Computed values

compound & space group & system & theory & remark & result & lab value \\
\hline
I$_{4}$STl$_{6}$ & P4/mnc, No. 128 & Te$_{I}$, substituted fraction x = 1/16 & r²SCAN & - & net spin magnetisation per cell 0.993 μ_B; maximum spin magnetic moment on a single atom 0.407 μ_B & - \\
tetra-auricupride (AuCu) & - & Cr$_{Au}$, substituted fraction x = 1/16 & PBEsol & doubtful & net spin magnetisation per cell 3.966 μ_B & - \\
strontium stannate (SrSnO$_{3}$) & Imma, No. 74 & Mo$_{Sn}$, substituted fraction x = 1/8 & PBEsol+U & - & net spin magnetisation per cell 2 μ_B & - \\
chalcopyrite silver gallium sulfide & - & Fe$_{Ga}$, substituted fraction x = 1/8 & r²SCAN & - & net spin magnetisation per cell 5 μ_B; maximum spin magnetic moment on a single atom 3.670 μ_B & - \\
Al$_{2}$B$_{3}$InN$_{6}$ & Cm, No. 8 & neutral V$_{Al}$ (4-fold site), 36-atom host supercell & PBEsol+SOC & doubtful: the moment doesn't fit the electron count, so bands are partly filled on this k-mesh & net spin magnetisation per cell 1.92 μ_B; maximum spin magnetic moment on a single atom 0.364 μ_B; maximum on-site orbital magnetic moment (absolute value) 0.000 μ_B & - \\
F$_{3}$FrMn & Pm$\bar{3}$m, No. 221 & Cr$_{Mn}$, substituted fraction x = 1/6 & r2SCAN+rVV10 & - & net spin magnetisation per cell 1 μ_B; maximum spin magnetic moment on a single atom 4.404 μ_B & - \\
Al$_{2}$As$_{5}$Ga$_{6}$P$_{3}$ & Pm, No. 6 & neutral V$_{As}$ (site 2 of 5), 32-atom host supercell & AM05 & doubtful & net spin magnetisation per cell 0.478 μ_B; maximum spin magnetic moment on a single atom 0.085 μ_B & - \\
GaIn$_{4}$N$_{6}$Sc & Cm, No. 8 & neutral V$_{In}$ (site 3 of 4), 36-atom host supercell & r²SCAN & - & net spin magnetisation per cell 3 μ_B; maximum spin magnetic moment on a single atom 0.704 μ_B & - \\
M-yttrium tantalate & C2/c, No. 15 & Mo$_{Ta}$, dopant: Mo, 25% & r2SCAN+D3(BJ)-ATM & - & net spin magnetisation per cell 1 μ_B; maximum spin magnetic moment on a single atom 0.546 μ_B & - \\
hexagonal GST-147 & P$\bar{3}$m1, No. 164 & W$_{Sb}$ (site 2 of 2), substituted fraction x = 1/16 & LDA & - & net spin magnetisation per cell 3 μ_B; maximum spin magnetic moment on a single atom 1.729 μ_B & - \\
Bi$_{2}$OS$_{2}$ & Cmme, No. 67 & As$_{S}$ (4-fold site), substituted fraction x = 1/12 & rVV10 & doubtful & net spin magnetisation per cell 0.500 μ_B; maximum spin magnetic moment on a single atom 0.213 μ_B & - \\
GaAl3Sb4 & P3m1 & neutral Sb vacancy (site 1 of 4), 32-atom cell & HSE06 & doubtful & net spin magnetisation per cell 0.500 μ_B; maximum spin magnetic moment on a single atom 0.037 μ_B & - \\
manganese aluminum (MnAl) & Pm$\bar{3}$m, No. 221 & - & PBEsol & - & net spin magnetisation per cell 29.55 μ_B; maximum spin magnetic moment on a single atom 1.849 μ_B & MnAl (τ, P4/mmm): ordered moment = 1.94 μB (for Mn) \\
O$_{4}$Sc$_{2}$Zn & Fd$\bar{3}$m, No. 227 & In$_{Zn}$, substituted fraction x = 1/4 & DD-PBE0 & doubtful & net spin magnetisation per cell 0.500 μ_B; maximum spin magnetic moment on a single atom 0.191 μ_B & - \\
21R-silicon carbide & - & Bi$_{Si}$ (site 2 of 7), dopant: Bi, 4.76% & r2SCAN+D4 & doubtful: the cell isn't fully relaxed & net spin magnetisation per cell 0.288 μ_B; maximum spin magnetic moment on a single atom 0.039 μ_B & - \\
GeO$_{4}$Sn & Cmmm, No. 65 & As$_{O}$ (next to 2 Ge and 1 Sn), substituted fraction x = 1/16 & PBEsol & - & net spin magnetisation per cell 0.969 μ_B; maximum spin magnetic moment on a single atom 0.410 μ_B & - \\
calcium stannate (CaSnO$_{3}$) & Pnma, No. 62 & P$_{O}$ (next to 2 Ca and 2 Sn), substituted fraction x = 1/24 & MS1 & - & net spin magnetisation per cell 1 μ_B; maximum spin magnetic moment on a single atom 0.351 μ_B & - \\
Cl$_{2}$CrF & Immm, No. 71 & S$_{Cl}$, substituted fraction x = 1/16 & rVV10 & - & net spin magnetisation per cell 1 μ_B; maximum spin magnetic moment on a single atom 2.450 μ_B & - \\
Cd3HgS4 & P-4m2 & Sb substituting for S (next to 4 Cd), 1 in 16 & r2SCAN+D3(BJ) & doubtful & net spin magnetisation per cell 0.333 μ_B; maximum spin magnetic moment on a single atom 0.107 μ_B & - \\
Ruddlesden-Popper Ba$_{2}$O$_{4}$Zr & I4/mmm, No. 139 & Hf$_{Ba}$, substituted fraction x = 1/10 & r²SCAN & doubtful: the moment doesn't fit the electron count, so bands are partly filled on this k-mesh & net spin magnetisation per cell 0.860 μ_B; maximum spin magnetic moment on a single atom 0.075 μ_B & - \\
F$_{5}$InZn & C2/c, No. 15 & Se$_{F}$ (site 1 of 3), substituted fraction x = 1/20 & GAM & - & net spin magnetisation per cell 0.999 μ_B; maximum spin magnetic moment on a single atom 0.542 μ_B & - \\
Al$_{2}$CuGa$_{3}$O$_{8}$ & Imm2, No. 44 & N$_{O}$ (next to 2 Al and 2 Ga), substituted fraction x = 1/16 & rMS-RPBEl & - & net spin magnetisation per cell 1 μ_B; maximum spin magnetic moment on a single atom 0.407 μ_B & - \\
Co$_{2}$IrTi$_{3}$ & P4/mmm, No. 123 & neutral C$_{i}$, 24-atom host supercell & HSE06 & doubtful & net spin magnetisation per cell 9.308 μ_B & - \\
Mg2Cd2S3Se & Cm & neutral Mg vacancy (next to 4 S), 32-atom cell & PBEsol & doubtful: the moment doesn't fit the electron count, so bands are partly filled on this k-mesh & net spin magnetisation per cell 1.036 μ_B; maximum spin magnetic moment on a single atom 0.241 μ_B & - \\
MgNiO$_{7}$P$_{2}$ & C2, No. 5 & As$_{O}$ (site 1 of 4), substituted fraction x = 1/21 & r²SCAN & - & net spin magnetisation per cell 7.001 μ_B; maximum spin magnetic moment on a single atom 1.741 μ_B & - \\
As$_{7}$BrCuPS$_{7}$ & P2$_{1}$/c, No. 14 & Se$_{Br}$, substituted fraction x = 1/4 & rVV10 & - & net spin magnetisation per cell 0.984 μ_B; maximum spin magnetic moment on a single atom 0.129 μ_B & - \\
AsGa$_{6}$InSb$_{6}$ & P1, No. 1 & neutral V$_{Ga}$ (site 3 of 6), 42-atom host supercell & rMS-RPBEl & doubtful: the moment doesn't fit the electron count, so bands are partly filled on this k-mesh & net spin magnetisation per cell 0.778 μ_B; maximum spin magnetic moment on a single atom 0.104 μ_B & - \\
Be3CdZn3S7 & R3m & neutral Li interstitial, 42-atom cell & PBEsol+D3(BJ) & doubtful & net spin magnetisation per cell 0.000 μ_B; maximum spin magnetic moment on a single atom 0.000 μ_B & - \\
MgTa2O6 & P42/mnm & H substituting for O (site 2 of 2), 1 in 24 & r²SCAN & doubtful: the moment doesn't fit the electron count, so bands are partly filled on this k-mesh & net spin magnetisation per cell 0.523 μ_B; maximum spin magnetic moment on a single atom 0.052 μ_B & - \\
Ba$_{2}$O$_{7}$Si$_{2}$Zn & C2/c, No. 15 & Cl$_{O}$ (site 4 of 4), substituted fraction x = 1/14 & AM05 & doubtful & net spin magnetisation per cell 0.000 μ_B; maximum spin magnetic moment on a single atom 0.000 μ_B & - \\
MgNiPt$_{2}$ & P4/mmm, No. 123 & neutral V$_{Ni}$, 32-atom host supercell & HISS & doubtful & net spin magnetisation per cell 11.51 μ_B & - \\
HgMgTe$_{4}$Zn$_{2}$ & R3m, No. 160 & neutral V$_{Zn}$ (site 2 of 2), 32-atom host supercell & PBEsol & doubtful & net spin magnetisation per cell 0.172 μ_B; maximum spin magnetic moment on a single atom 0.024 μ_B & - \\